Simulation summary

Crystal	Symmetry	Theory	Remark	net magnetic moment μ [μB/atom]
HfCrMnO7	P-31c	r2SCAN+U+rVV10	the magnetic order is undecided	0.30
Sc2RaO4	P21	hybrid DFT (HSE06)	-	0.00
ZnLi2SiS4	Pc	DFT (r2SCAN)	-	0.00
Ti5B6	Cmmm	DFT (r2SCAN)	-	0.00
disodium calcium diphosphate	P-1	DFT (r2SCAN)	-	0.00
Cr2AlO6	P42/mnm	DFT (r2SCAN)	-	0.33
cubic VSrO3	-	r2SCAN+rVV10	the magnetic order is undecided	0.20
In4Ni6Rb	P-3m1	r2SCAN+rVV10	the magnetic order is undecided	0.15
copper aluminum telluride	Pmc21	hybrid DFT (HSE06)	-	0.00
vanadium diantimonide	I4/mcm	DFT (r2SCAN)	-	0.00
Pd15ZnBi4	P4/mmm	DFT (r2SCAN)	-	0.00
Co6Mg2Y2Ca2KSi6	I4/mmm	r2SCAN+rVV10	-	0.00
Ti5NaO3	P-3m1	DFT (r2SCAN)	-	0.00
PtNi5TaTe2	C2/m	DFT (r2SCAN)	-	0.00
RbF·H2O	C2/m	DFT (r2SCAN)	-	0.00
Cu6PdO8	Immm	DFT (r2SCAN)	-	0.00
CsRuIr2O6	Cmcm	DFT (r2SCAN)	the magnetic order is undecided	0.15
CaBaNF	Pmmn	hybrid DFT (HSE06)	-	0.00
InBO3	P63/m	DFT (r2SCAN)	-	0.00
CrTe7O16	P1	DFT (r2SCAN)	-	0.00
Sn2Pd	I41/acd	DFT (r2SCAN)	-	0.00
Pb2TiO4	P42/mbc	vdW-DF3-opt2	-	0.00
Cd2Pd2Ba	I4/mmm	DFT (r2SCAN)	-	0.00
PdMgBa	P4/nmm	DFT-PBEsol	-	0.00
Ba6Mo5O23B	P-1	r2SCANh	the magnetic order is undecided	0.03
K3Zn2O2H2F5	C2	DFT (r2SCAN)	-	0.00
Zr11N12	P-31m	DFT (r2SCAN)	-	0.00
Zr2GeO6	P2/c	DFT (r2SCAN)	-	0.00
CuMg11Ni12O24	Cm	r2SCAN+U	-	0.00
NbTe2I2	P-1	r2SCAN+rVV10	-	0.00
V8Li7B18F2	P-3m1	DFT (r2SCAN)	-	0.00
Sn7UCs8I8O48	C2	DFT (r2SCAN)	-	0.00